SnGe$_{3}$Se$_{3}$Te in Pm by r²SCAN+rVV10 → lattice parameter along the a axis 4.725 angstrom, cell parameter along the b axis 3.948 angstrom, cell parameter along the c axis 11.13 angstrom, mass density 5.608 g cm⁻³, average nearest-neighbor distance 2.618 angstrom, lattice angle β of the conventional cell 90.45 degrees
ordered Mg$_{0.25}$Hg$_{0.75}$O in I4/mmm by DFT (LDA) → density of states within about 0.2 eV of the Fermi energy 0.106 states/eV per atom
Ag2HgSbTe4 in I-42m by PET-OMAD-S (machine-learned potential) → lowest zone-center optical phonon frequency (negative if imaginary) 21.28 cm-1
Al$_{2}$InAs$_{3}$ in Imm2 by GLLB-SC → hole eff. mass (directional harmonic avg.) 0.254 m_e